DFT results

| Crystal | Case | Functional | Remark | Bader charge on Hf in the ground state [e] | Bader charge on Hf in the core-hole state, including the charge of the hole [e] |
|---|---|---|---|---|---|
| HfO₂ (amorphous, 6.7 surface OH per nm²) | surface Hf atom (bonded to 6 O, and to Br of the adsorbate; 3.1 Å below the adsorbate-free surface's top heavy atom) beside reacted SiBr4 (split into Br3Si (on O) and Br (on Hf)), surface coverage 0.84 nm⁻² | r2SCAN on r2SCAN+rVV10 geometries | one small patch, and a learned potential made the glass; other products may be lower | 2.63 | 2.72 |